DFT results

With HSE06 hybrid DFT, we obtain for Zn<sub>3</sub>Hg<sub>2</sub>S<sub>4</sub>Te in Imm2, no. 44 a calculated band gap of 0.71 eV.
With r2SCAN meta-GGA, we obtain for CuAg<sub>3</sub>Hg<sub>2</sub>Si<sub>2</sub>S<sub>8</sub> in P1, no. 1 (at a pressure of 1 GPa) a mean electron mass of 0.20 m_e.
With r²SCAN+D3(BJ), we obtain for C10H6B2F4N4 in C2/m (at 4 GPa) a longest distance from H to its first shell of neighbours of 1.074 Å and a change in volume of -14.47 %.
With HSE06+D3(BJ), we obtain for C10H6O6 in C2/c a lowest optical phonon at the zone centre (negative if imaginary) of 49.66 cm⁻¹.
With rSCAN, we obtain for Lu<sub>6</sub>WO<sub>12</sub> in R-3, no. 148 (remark: doubtful: it includes the strain energy of another functional's geometry) an energy of formation of -3.64 eV/atom.
With PET-OMAD-S (machine-learned potential), we obtain for Al<sub>2</sub>B<sub>2</sub>N<sub>3</sub>As in R3m, no. 160 a volume of 10.2 Å³/atom.
Calculations on Co2PtNi3 in R-3m with r2SCAN meta-GGA yield a density of states within about 0.4 eV of the Fermi level of 1.004 states/eV per atom, a spin polarisation near the Fermi level of -71.25 % and a largest spin moment on one atom of 2.033 μB.
With r2SCAN meta-GGA, we obtain for Mo<sub>3</sub>CrN<sub>4</sub> in R-3m, no. 166 a spin polarisation near the Fermi level of 9.92 %.
Calculations on Sr<sub>2</sub>La<sub>2</sub>NiW<sub>2</sub>O<sub>12</sub> in R-3m, no. 166 (at a pressure of 20 GPa) with BLYP yield a calculated band gap of 1.46 eV.
With PET-OMat-S (machine-learned potential), we obtain for CoPt<sub>2</sub>Cu<sub>2</sub> in P-3m1, no. 164 (+1.2% strain applied along the [0001] axis) an energy relative to the unstrained cell of 1.465 meV/atom and a uniaxial stress, positive in tension of 2.905 GPa.
Calculations on Pt5NiSb in P4/mmm with DFT (PBEsol) yield a density of 16.97 g/cm³, a mean distance to the nearest neighbour of 2.707 Å, a lattice constant a of 3.839 Å, a lattice constant c of 7.675 Å and a mean distance from the Sb site to its 8 nearest neighbours of 2.704 Å.
With PET-OMAD-S (machine-learned potential), we obtain for Mg<sub>4</sub>SiGe<sub>3</sub>N<sub>8</sub> in P-4, no. 81 a volume of 11.5 Å³/atom.